First-principles data

According to OFR2, MgHfPd2 in P4/mmm has a density of states within about 0.2 eV of the Fermi level of 0.528 states/eV per atom and a mean Fermi velocity of 6.208 10⁵ m/s. At the PET-OMat-S (machine-learned potential) level, IrSbP in P2_1/c shows a volume of 19.0 Å³/atom. According to hybrid DFT (HSE06), Ge4S7O in Cm (remark: doubtful: it includes the strain energy of another functional's geometry) has an energy of mixing from GeS2 and GeO2 in the P63mc structure of 74.51 meV/atom. According to DFT (PBEsol), ZrNbCGa in P-3m1 has a calculated band gap of 0.00 eV.